First-principles data

When orthorhombic Sn2CdO5 (Cmcm) is calculated with HSE06, the theoretical lowest direct bandgap is 2.32 eV, the theoretical Eg (with SOC) is 2.14 eV, the mass density is 6.38 g/cm3 and the energy relative to the most stable decomposition products is 73 meV atom⁻¹.
When monoclinic Sn3Ge5S12 (P2_1) is calculated with r2SCAN, the theoretical lowest direct bandgap is 2.05 eV.
When rhombohedral IrCsTe2 (R-3m) is calculated with r2SCAN+rVV10, the theoretical lowest direct bandgap is 1.22 eV.
We ran HSE06 on rhombohedral Ba2PF (R-3m) and found that its theoretical lowest direct bandgap is 1.82 eV and its theoretical Eg (with SOC) is 1.73 eV.